Simulation summary

formula	system	method	remark	result
Ge in place of one Ru atom 4.2 Å below the Ru/Si-terminated CsCl-type RuSi(110) surface	-	r²SCAN+rVV10 on rescaled rev-vdW-DF2 geometries	the same calculation in rev-vdW-DF2 missed its lab check on pure metals	E<sub>f</sub>(Ge_Ru) with respect to solid Ge and Ru 4.61 eV
cubic diamond (carbon)	C<sub>i</sub> defect, charge -1, spin 1/2, about C2v symmetry, nucleus: C with 4 C at 1.41 to 1.58 Å, 1.41 Å from the atom with the most spin, mean of 2 alike	HSE06	-	A<sub>iso</sub>(¹³C) -24.9 MHz; axial component b of the carbon-13 hyperfine tensor (A∥ = a + 2b) -1.26 MHz; net spin within the atom's Voronoi cell -0.002 electrons; spin-up minus spin-down s occupation in the atom's PAW sphere -0.004 electrons; p-orbital spin population in the atom's PAW sphere -0.018 electrons
gas-phase reaction SiMeF3 → SiMeF2 + F	-	PBE0-D3(BJ)	-	BDE at 298 K 658.4 kJ mol⁻¹; reaction entropy at 298 K and 1 bar 155 J/(mol K)
a-MgAl<sub>2</sub>O<sub>4</sub>	reaction Al-O + H2O → Al-OH + H-O of one molecule with one Al-O bond, local geometry of one bond selected for a low transition state: length 1.83 Å, Al–O–Al angles involving it 112° and 131°, 4 O nearest neighbours at the attacked Al, 3 Al at the leaving O	PBE0-D3(BJ) on r²SCAN+rVV10 geometries	barely checked against measurements; a learned potential made the glass; other bonds change too; probably about 0.2 eV too low, to judge by coupled cluster on molecules; the search is unsure in glasses with a metal	E<sub>TS</sub> − E(lowest state of the molecule beside the bond) 0.08 eV